First-principles data

trirutile-type MgO<sub>6</sub>Ta<sub>2</sub> was studied in r2SCAN+rVV10, where its E<sub>form</sub> equals -3.2 eV per atom.